Ba<sub>4</sub>BiSe<sub>2</sub> in I4<sub>1</sub>/amd, Zr<sub>Ba</sub>, 1/16 substitution | WC (remark: doubtful: it includes the strain energy of another functional's geometry) | substitutional energy: 3.18 eV
BaMg<sub>2</sub>P<sub>2</sub> in I4/mmm, Te<sub>P</sub>, 1/18 substitution | r2SCAN meta-GGA (remark: doubtful) | substitutional energy: 0.39 eV
Sc4Ru2GaSn in R-3m, Pb substituting for Sn, 1 in 4 | DFT (PBEsol) | substitutional energy: 0.79 eV
ilmenite nickel titanium trioxide, Lu<sub>Ti</sub>, 1/8 substitution | r2SCAN meta-GGA (remark: not the ground state) | substitutional energy: 1.45 eV
τ-MnAl in P4/mmm, Bi substituting for Mn, 1 in 16 | r2SCAN meta-GGA | substitutional energy: 3.46 eV
ordered Cd<sub>0.25</sub>Zn<sub>0.75</sub>O in Pmn2<sub>1</sub>, Ag<sub>Cd</sub>, 1/4 substitution | PET-OMat-S (machine-learned potential) | substitutional energy: 2.62 eV
CdCN<sub>2</sub> (cadmium carbodiimide) in R-3m, Zn<sub>Cd</sub>, 1/8 substitution | OFR2 (remark: doubtful: it includes the strain energy of another functional's geometry) | substitutional energy: -0.10 eV
CoLa<sub>6</sub>Rh in R-3, Ni<sub>Rh</sub>, 1/4 substitution | r2SCAN+rVV10 (remark: doubtful: this method may have relaxed the cell to another structure than the given one) | substitutional energy: 1.13 eV
L12 Rh<sub>3</sub>Ta, Pt<sub>Ta</sub>, 1/8 substitution | DFT (PBEsol) | substitutional energy: 3.11 eV
F<sub>7</sub>PbSb in P-1, Sn<sub>Pb</sub>, 1/4 substitution | PET-OMat-S (machine-learned potential) (remark: doubtful: it includes the strain energy of another functional's geometry) | substitutional energy: 0.40 eV
HgZn3Te4 in Pmn21, S substituting for Te (site 1 of 3), 1 in 16 | MACE-MPA-0 (machine-learned potential) | substitutional energy: -0.18 eV
Al<sub>5</sub>As<sub>2</sub>P<sub>2</sub>Sb in Cm, Ge<sub>P</sub> (site 1 of 2), 1/10 substitution | PET-MAD-S 1.6+D3(BJ) (machine-learned potential) | substitutional energy: 2.03 eV
HP2-SiS2 in P21/c, Li substituting for Si (site 2 of 3), 1 in 12 | r2SCAN meta-GGA | substitutional energy: 1.73 eV
CTaTi<sub>3</sub> in C2/m, P<sub>C</sub>, 1/6 substitution | HSE06 hybrid DFT | substitutional energy: 0.46 eV
Ag<sub>2</sub>GeSSe<sub>2</sub> in Cmc2<sub>1</sub>, In<sub>Ge</sub>, 1/6 substitution | HSE06 hybrid DFT (remark: doubtful: it includes the strain energy of another functional's geometry) | substitutional energy: 0.05 eV
hP12-tungsten diboride, Ga<sub>W</sub>, 1/16 substitution | r2SCAN+rVV10 | substitutional energy: 3.11 eV